DFT results

triclinic Ga4Al3As7 (P1, triclinic), Ge on the Ga site (site 2 of 2), 1 of 8 replaced by r²SCAN (remark: doubtful: it includes the strain energy of another functional's geometry) => substitution energy 1.82 eV
orthorhombic AuInTe2 (Pccm, orthorhombic), 2D slab, 2-layer by HISS => CBM depth below vacuum 4.09 eV
tetragonal Ba3Sr4 (I4/mmm, tetragonal), La on the Sr site (next to 6 Ba and 8 Sr), 1 of 20 replaced by HSE => mean density of states in a window of roughly ±0.4 eV centred on E_F 1.208 states/eV per atom
orthorhombic TiW2NbO8 (Cmm2, orthorhombic), (0 1 0) face, 6.9 Å thick by PET-OMat-S (machine-learned potential) => surface energy 0.65 J/m^2
AgBSe2, neutral Ag-on-Se antisite defect (3-fold site) in a sheet, 32-atom simulation cell by GGA-PBEsol (remark: doubtful) => ionization potential (IP) 4.36 eV
orthorhombic Pd3PtCu2Al2 (Fmm2, orthorhombic) by r²SCAN => mean density of states in a window of roughly ±0.4 eV centred on E_F 0.263 states/eV per atom, VRH shear modulus G 55.97 GPa, isotropic Young's modulus in the Voigt–Reuss–Hill (VRH) scheme 152.4 GPa, mixing energy relative to Pt2CuAl and Pd2CuAl in the Pmmm structure -5.588 meV per atom, Hill-averaged Poisson ratio 0.362, longitudinal sound velocity v_l (polycrystalline) 4.940 km/s
monoclinic Y2LuScO6 (P21/c, monoclinic), (0 1 0) face, 8.2 Å thick by GGA-PBEsol => surface energy 1.38 J/m^2
SnGe5Si2 (I-4) by SevenNet-0 (machine-learned potential) => VRH shear modulus G 17.86 GPa, isotropic Young's modulus in the Voigt–Reuss–Hill (VRH) scheme 48.27 GPa, C11 74.17 GPa, C12 42.90 GPa, C13 43.29 GPa, C33 79.35 GPa
trigonal Nb2CN (P3m1, trigonal), (11-20) face, 4.6 Å thick by HISS => calculated E_g 0.00 eV
In3Al2N3As2 (Cm), neutral In vacancy (site 2 of 3), 30-atom cell, from the pure elements by GGA-PBEsol => defect formation energy 3.53 eV
Rb2LiMnH6 (P-3m1) by r²SCAN => mean atomic volume 14.7 A^3/atom
monoclinic ordered Hg0.5Zn0.5S0.75Se0.25 (Cm, monoclinic), (0 1 0) face, 4.0 Å thick by r²SCAN => CBM depth below vacuum 3.78 eV